Computed values

PBEsol run on CrTiSb2, film with its surfaces parallel to the (10-10) planes, ca. 14 Å thick, outermost antimony exchanged for bismuth finished: average nearest-neighbour interatomic distance = 2.715 Å, height difference Δz between the highest and lowest atoms = 13.24 Å, substituent–host nearest-neighbor distance in the film = 2.783 Å
PET-MAD-S 1.6 (machine-learned potential) run on NbHfN2 (space group C2/m) finished: average volume per atom = 11.1 Å³ per atom
r2SCAN+rVV10 run on Nb2TaHf2C5 (space group C2/m) (remark: doubtful: it includes the strain energy of another functional's geometry) finished: ΔH_f = -0.90 eV/atom
LDA run on rock-salt cesium chloride finished: theoretical min. direct gap = 4.640 eV; vs observed: CsCl (Pm-3m): band gap = 8.3 eV
PBE run on Al3N2As (space group Imm2) finished: lattice constant a = 3.299 Å, unit cell dimension b = 10.35 Å, lattice parameter c = 4.825 Å, theoretical density = 3.706 g cm⁻³, average nearest-neighbour interatomic distance = 2.007 Å, minimum distance between any two atoms = 1.918 Å
vdW-DF-cx run on ordered Hf0.75Ti0.25O2 (space group Fmm2), Ta_Hf defect (8-fold site), on 1 of 6 sublattice sites (remark: doubtful) finished: net spin magnetisation per cell = 1 Bohr magnetons
PBEsol run on CuPt-ordered GaAs0.5Sb0.5 finished: average volume per atom = 25.8 Å³ per atom
PBEsol run on Li2Si (space group R-3m), Cd_Li defect (11-fold site), on 1 of 16 sublattice sites finished: substitution energy = 0.25 eV
PBEsol run on aluminum nitride, Ge_Al defect, +2.4% biaxial strain in the (0001) plane, 1/36 doping finished: substitution energy = 4.54 eV
rev-vdW-DF2 run on MoZr3C4 (space group R-3m), B_C defect (next to 3 Mo and 3 Zr), x_B = 25% finished: density of electronic states g(E) within roughly 0.4 eV on either side of the Fermi level = 0.265 states/eV per atom
vdW-DF-C09 run on ordered W0.5Mo0.5Te2 (space group Pm), Va_W (q = 0) defect (site 1 of 2), 24-atom simulation cell, with respect to the elemental phases (remark: doubtful: it includes the strain energy of another functional's geometry) finished: ΔE_f = 1.55 eV
PBE run on ordered W0.5Mo0.5Si2, film with its surfaces parallel to the (010) planes, t_film ≈ 8 Å, surface ∥ parent {001}_tet, Al replacing the outermost Si (remark: doubtful) finished: density of electronic states g(E) within roughly 0.2 eV on either side of the Fermi level = 0.777 states/eV per atom
LDA run on Bi3Te2Se (space group P3m1), Br_Se defect (site 1 of 2), on 1 of 6 sublattice sites (remark: doubtful: it includes the strain energy of another functional's geometry) finished: substitution energy = -0.26 eV
PBE run on Pb3NiP4 (space group I-42m) finished: lattice constant a = 5.926 Å, lattice parameter c = 11.91 Å, theoretical density = 6.387 g cm⁻³, average nearest-neighbour interatomic distance = 2.387 Å, minimum distance between any two atoms = 2.186 Å
r2SCAN run on yttrium diboride, film with its surfaces parallel to the (11-20) planes, ca. 10 Å thick, outermost yttrium exchanged for hafnium finished: density of electronic states g(E) within roughly 0.2 eV on either side of the Fermi level = 0.520 states/eV per atom
PBEsol run on α-quartz silica (space group P3_221), (10-10)-oriented surface, 11.4 Å thick (remark: doubtful: the cell's symmetry or starting geometry may have kept it from a lower structure) finished: average nearest-neighbour interatomic distance = 1.587 Å, separation of the film's two opposite outermost atomic planes = 10.34 Å, minimum distance between any two atoms = 1.537 Å